DFT results

At the DFT-r2SCAN level, the (100) surface plane of cadmium metastannate (CdSnO<sub>3</sub>) (Pnma) (11.2 Å film) shows an EA of 5.18 eV.

According to rVV10, a 2D sheet of Bi<sub>2</sub>SSe<sub>2</sub> (R3m) (1 layer) (remark: doubtful) has an EA of 5.58 eV.

According to r2SCAN+D3(BJ)-ATM, the (11-20) surface plane of ordered Na<sub>0.5</sub>Li<sub>0.5</sub>TaS<sub>2</sub> (P-3m1) (8.3 Å film) has an EA of 3.52 eV.

At the DFT-r2SCAN level, the (11-20) surface plane of magnesium cyanamide (MgCN<sub>2</sub>) (R-3m) (4.9 Å film) shows an EA of 1.66 eV.

At the HISS level, the (10-10) surface plane of Rb<sub>2</sub>LiCrI<sub>6</sub> (P-3m1) (13.6 Å film) shows an EA of 3.86 eV.

At the DFT (LDA) level, the (10-10) surface plane of BaMg<sub>2</sub>FeH<sub>8</sub> (P-3m1) (3.9 Å film) shows an EA of 2.58 eV.

According to DFT-HSE06, the (100) surface of CaAg2SnS4 (I-42m) (9.2 Å film) has an EA of 3.88 eV.

According to vdW-DF3-opt1, the (110) surface plane of LiTlSe<sub>2</sub> (I-42d) (8.4 Å film) has an EA of 4.84 eV.

According to TM, the (110) surface plane of ordered InAs<sub>0.5</sub>Sb<sub>0.5</sub> (Pmc2<sub>1</sub>) (3.9 Å film) has an EA of 3.58 eV.

At the HISS level, the (010) surface of ScIn2GaN4 (Cm) (6.4 Å film) shows an EA of 3.90 eV.

According to DFT-PBEsol, the (001) surface plane of TaTi<sub>2</sub>O<sub>6</sub> (P4<sub>2</sub>/mnm) (4.5 Å film) has an EA of 3.46 eV.

At the r2SCAN+D3(BJ)-ATM level, a 2D sheet of cadmium iodide (CdI<sub>2</sub>) (R-3m) (4 layers) shows an EA of 3.81 eV.

At the HSE06@PBE level, a film, in (001) orientation, of KHgSe (about 7 Å thick (on the ordered crystal's own axes)) shows an EA of 2.11 eV.

At the LDA+U+SOC level, the (11-20) surface of SrNiTeO6 (P312) (5.0 Å film) shows an EA of 7.07 eV.

According to DFT-HSE06, the (100) surface plane of Pb<sub>2</sub>HgS<sub>3</sub> (C2/m) (12.0 Å film) has an EA of 3.15 eV.

According to HSE06+D3, a 2D sheet of ReSeTe (P-1) (2 layers) has an EA of 3.74 eV.